CuAsSe2 (100) (space group Pna21, orthorhombic) (11.4 Å thick film) was studied in EV93 (remark: doubtful: the cell's symmetry or starting geometry may have kept it from a lower structure), where its electron affinity equals 3.99 eV. Within PBEsol, Ba2MgZn3Si4 (space group P-4m2, tetragonal) is found to have an energy of formation of -0.32 eV/atom. Within OFR2, Va_Zr^{0} (next to 1 B and 5 N) in Zr5BN4 (space group I4/m, tetragonal) (30-atom supercell, referenced to the pure elements) (remark: doubtful: it includes the strain energy of another functional's geometry) is found to have a defect formation energy of 4.39 eV. Within r2SCAN+SOC, H_i^{0} in Sc6RuBi2 (space group P-62m, hexagonal) (27-atom supercell) is found to have a density of states within about 0.4 eV of the Fermi level of 0.818 states/eV per atom. P substituting for O (3-fold site) in Hf3TiO8 (space group P-43m) (1 in 16) was studied in LAK (remark: doubtful: it includes the strain energy of another functional's geometry), where its substitution energy equals 8.69 eV. HfOsAs (10-10) (space group P-62m, hexagonal) (11.3 Å thick film) was studied in MACE-MPA-0 (machine-learned potential), where its surface energy equals 1.87 J/m2. Within HISS+SOC, a sheet of BiTe2Br4 (space group P-1) (1 layer) is found to have an electron affinity of 5.77 eV. Within r2SCAN, ZnIn2SnSb4 (100) (space group I-42m, tetragonal) (12.8 Å thick film) is found to have an ionization energy of 5.04 eV. La4Pd2Sn5 (110) (space group C2/m, monoclinic) (4.3 Å thick film) was studied in PBEsol, where its computed band gap equals 0.00 eV. Au8Sb (space group I4/mmm, tetragonal) was studied in PBEsol, where its density of states within about 0.2 eV of the Fermi level equals 0.326 states/eV per atom, its shear modulus (Hill average) equals 14.43 GPa, its Young's modulus (Hill average) equals 41.95 GPa, its elastic constant C11 equals 169.4 GPa, its elastic constant C12 equals 138.8 GPa and its elastic constant C13 equals 148.2 GPa. Within GAM, Va_Ni^{0} in Ti2CoNi2Si10 (space group R-3m, rhombohedral) (45-atom supercell, referenced to the pure elements) (remark: doubtful: it includes the strain energy of another functional's geometry) is found to have a defect formation energy of 3.27 eV. Within AM05, Sb_Au in Hf2AuN (space group P63/mmc, hexagonal) (1/8 substitution) (remark: doubtful: it includes the strain energy of another functional's geometry) is found to have a substitution energy of -0.08 eV. Within PBEsol, CrPd3Au (space group C2/c, monoclinic) (remark: not the ground state; without LO-TO splitting) is found to have a top optical phonon of 218 cm-1. Fe substituting for W in hexagonal WC (space group P-6m2) (1 in 18) was studied in PBEsol (remark: doubtful: the average over energy may be far from the value at the Fermi level itself, and can even change the other way), where its density of states within about 0.4 eV of the Fermi level equals 0.170 states/eV per atom. ordered Ga0.2Al0.8Sb (100) (space group I-4m2, tetragonal) (4.4 Å thick film) was studied in PET-MAD-S 1.6 (machine-learned potential), where its surface energy equals 0.53 J/m2. Within SCAN, NbCr6Sn5Ge (space group P-6m2, hexagonal) is found to have a density of states within about 0.4 eV of the Fermi level of 0.977 states/eV per atom.